Computed values

Crystal; Case; Method; Remark; Electron affinity [eV]
W2MoS6; isolated sheet, +1.2% uniaxial strain along a shortest lattice vector; HSE03; -; 3.88
Ga3TeS2; isolated sheet, +3% uniaxial strain in its plane, at right angles to a shortest lattice vector; DFT-PBE; -; 4.17
InGaS2; sheet; r2SCAN+rVV10; doubtful; 4.27
PbO; isolated sheet; DFT-r2SCAN; -; 2.20